ScHfTaO6 (space group P-31c), -2.25% biaxial strain in the (0001) plane
functional: DFT (r2SCAN)
strain energy: 16.43 meV atom⁻¹
half-trace of the in-plane stress tensor (compression negative): -9.608 GPa

In4N3P (space group Cc)
functional: PET-MAD-S 1.6 (machine-learned potential)
E<sub>f</sub>: -0.07 eV atom⁻¹